GeSi5 [P2, No. 3], neutral Ge vacancy defect, 48 atoms/cell / r2SCAN meta-GGA / average outward relaxation of the first-neighbor shell around the defect -0.267 Å / maximum displacement of a host atom from its unrelaxed position 0.382 Å
ordered Hg0.2Zn0.8S [I-4, No. 82], neutral S vacancy defect (next to 1 Hg and 3 Zn), 30 atoms/cell / r2SCAN meta-GGA / average outward relaxation of the first-neighbor shell around the defect -0.195 Å / maximum displacement of a host atom from its unrelaxed position 1.468 Å
Ag2Cu3NiSn2 [Pm], neutral Ag-on-Cu antisite (site 3 of 3), 32-atom cell / r2SCAN meta-GGA / average outward relaxation of the first-neighbor shell around the defect 0.050 Å / maximum displacement of a host atom from its unrelaxed position 0.091 Å
W3VS7Se [Pm, No. 6], neutral S vacancy defect (site 3 of 7), 24 atoms/cell / r2SCAN+D3(BJ) / average outward relaxation of the first-neighbor shell around the defect 0.038 Å / maximum displacement of a host atom from its unrelaxed position 0.143 Å
Cd7HgSe7Te [Cm], neutral Se vacancy (site 6 of 7), 32-atom cell / r2SCAN meta-GGA / average outward relaxation of the first-neighbor shell around the defect -0.169 Å / maximum displacement of a host atom from its unrelaxed position 1.273 Å
Ga5AlPSb5 [P1], neutral P-on-Ga antisite (site 3 of 5), 24-atom cell / r2SCAN meta-GGA / average outward relaxation of the first-neighbor shell around the defect 0.029 Å / maximum displacement of a host atom from its unrelaxed position 0.228 Å
Sc5Sn2Sb [I4/mcm, No. 140], neutral antisite Sb on the Sn sublattice, 32 atoms/cell / r2SCAN meta-GGA / average outward relaxation of the first-neighbor shell around the defect -0.002 Å / maximum displacement of a host atom from its unrelaxed position 0.039 Å
KP2BiSe6 [P21, No. 4], neutral Se vacancy defect (site 6 of 6), 40 atoms/cell / HSE06 hybrid DFT / average outward relaxation of the first-neighbor shell around the defect -0.423 Å / maximum displacement of a host atom from its unrelaxed position 0.549 Å
LaLuSc2Se6 [P3m1, No. 156], neutral antisite La on the Sc sublattice (site 2 of 2), 30 atoms/cell / DFT (PBEsol) / average outward relaxation of the first-neighbor shell around the defect 0.156 Å / maximum displacement of a host atom from its unrelaxed position 0.218 Å
W2MoVSe8 [Pmm2, No. 25], neutral Se vacancy defect (site 4 of 4), 24 atoms/cell / r2SCAN+rVV10 / average outward relaxation of the first-neighbor shell around the defect 0.094 Å / maximum displacement of a host atom from its unrelaxed position 0.185 Å
Mg8LaAg4 [I4/mmm], neutral La vacancy, 52-atom cell / r2SCAN meta-GGA / average outward relaxation of the first-neighbor shell around the defect -0.011 Å / maximum displacement of a host atom from its unrelaxed position 0.191 Å
Ta5Mo4Fe [P4/mmm], neutral Mo vacancy (8-fold site), 40-atom cell / r2SCAN meta-GGA / average outward relaxation of the first-neighbor shell around the defect -0.020 Å / maximum displacement of a host atom from its unrelaxed position 0.028 Å
MgHg2Te3 [P3m1], neutral Mg vacancy (site 1 of 2), 48-atom cell / r2SCAN meta-GGA / average outward relaxation of the first-neighbor shell around the defect -0.203 Å / maximum displacement of a host atom from its unrelaxed position 0.353 Å
La4Cu3S4O4 [Fmm2], neutral O vacancy (site 2 of 2), 30-atom cell / r2SCAN meta-GGA / average outward relaxation of the first-neighbor shell around the defect 0.208 Å / maximum displacement of a host atom from its unrelaxed position 0.247 Å
In2GaSe2S [P3m1, No. 156], neutral In vacancy defect (next to 1 Ga and 3 S), 36 atoms/cell / rVV10 / average outward relaxation of the first-neighbor shell around the defect -0.216 Å / maximum displacement of a host atom from its unrelaxed position 0.615 Å
ordered Si0.5Ge0.25Sn0.25 [Pmm2, No. 25], neutral antisite Sn on the Si sublattice (site 2 of 4), 32 atoms/cell / DFT (PBEsol) / average outward relaxation of the first-neighbor shell around the defect 0.174 Å / maximum displacement of a host atom from its unrelaxed position 0.215 Å